HSE06 run on β-silicon nitride, point defect Ge_N, N site, CN = 3 (Si), d_avg = 1.74 Å, M = 0 μB (q = +3), 1 μB (q = +2), metastable at q = +2 (remark: it has rearranged away from the named sites; one charge is never the lowest (negative U)) finished: mass-weighted atomic displacement between the relaxed +3 and +2 charge states = 4.45 amu^½ Å, max. atomic displacement, +3/+2 = 0.48 Å
HISS run on wurtzite GaN (P63mc), interstitial W, net spin 1 μB at charge +3 and 2 μB at charge +2, in a metastable form at charge +3 finished: mass-weighted atomic displacement between the relaxed +3 and +2 charge states = 1.90 amu^½ Å, max. atomic displacement, +3/+2 = 0.10 Å
HISS run on silicon, nearest-neighbor H_i–Ge_Si pair, total magnetic moment 1 μB for q = 0 and 0 μB for q = -1, metastable configuration at q = 0 (remark: one charge is never the lowest (negative U)) finished: mass-weighted atomic displacement between the relaxed 0 and -1 charge states = 1.88 amu^½ Å, max. atomic displacement, 0/-1 = 0.23 Å
HSE06 run on alpha-quartz silica, point defect Cu_Si, total magnetization (μB): 3 for q = 0, 2 for q = -1 finished: mass-weighted atomic displacement between the relaxed 0 and -1 charge states = 2.97 amu^½ Å, max. atomic displacement, 0/-1 = 0.22 Å
HSE06 run on monoclinic hafnium oxide (P21/c), nearest-neighbor Va_O–Nb_Hf pair, O site, CN = 4 (Hf), d_avg = 2.20 Å, M = 1 μB (q = -2), 2 μB (q = -3), metastable at q = -3 (remark: one charge would lose its carrier to a band) finished: mass-weighted atomic displacement between the relaxed -2 and -3 charge states = 2.52 amu^½ Å, max. atomic displacement, -2/-3 = 0.18 Å
DD-r2SCAN run on 4H-SiC (P63mc), Cl on C's site next to a vacancy of C, on the quasi-cubic site of C and the quasi-cubic site of C, net spin 0 μB at charge +3 and 1 μB at charge +2, in a metastable form at charge +3 finished: mass-weighted atomic displacement between the relaxed +3 and +2 charge states = 1.82 amu^½ Å, max. atomic displacement, +3/+2 = 0.25 Å
DD-r2SCAN run on α-alumina, point defect Ru_i, total magnetic moment 1 μB for q = +3 and 0 μB for q = +2, metastable configuration at q = +2 finished: mass-weighted atomic displacement between the relaxed +3 and +2 charge states = 1.00 amu^½ Å, max. atomic displacement, +3/+2 = 0.07 Å
HSE06 run on germanium, point defect Ti_Ge, total magnetization (μB): 0 for q = 0, 1 for q = -1 finished: mass-weighted atomic displacement between the relaxed 0 and -1 charge states = 1.09 amu^½ Å, max. atomic displacement, 0/-1 = 0.02 Å
HSE06 run on hydrogen interstitial near the heterointerface of an amorphous HfO2 film on amorphous InGaZn4O7, amorphous HfO2 layer, 4.7 Å away from interface 1, bonded to 1 oxygen when the charge is +1 and to 3 hafnium when it is -1 (remark: one site in one model; a metastable level; this method missed its lab check; includes rebonding) finished: ΔQ between the relaxed geometries of charge states 0 and -1 = 11.0 amu^½ Å
r2SCAN run on β-gallium oxide, point defect As_O, O site, CN = 3 (Ga), d_avg = 1.91 Å, M = 1 μB (q = +2), 0 μB (q = +1), metastable at q = +1 (remark: one charge is never the lowest (negative U)) finished: mass-weighted atomic displacement between the relaxed +2 and +1 charge states = 2.80 amu^½ Å, max. atomic displacement, +2/+1 = 0.15 Å
DD-r2SCAN run on wurtzite AlN (P63mc), vacancy of N, net spin 0 μB at charge -1 and 1 μB at charge -2 (remark: the spin is unsure) finished: mass-weighted atomic displacement between the relaxed -1 and -2 charge states = 2.93 amu^½ Å, max. atomic displacement, -1/-2 = 0.25 Å
HSE06 run on baddeleyite (zirconia), point defect Hg_Zr, total magnetic moment 1 μB for q = +1 and 0 μB for q = 0, metastable configuration at q = +1 finished: mass-weighted atomic displacement between the relaxed +1 and 0 charge states = 2.54 amu^½ Å, max. atomic displacement, +1/0 = 0.17 Å